First-principles data

At the MACE-MPA-0 (machine-learned potential) level, In_Sn in YNiSn (P31m) (1 in 9) shows a substitution energy of 0.45 eV.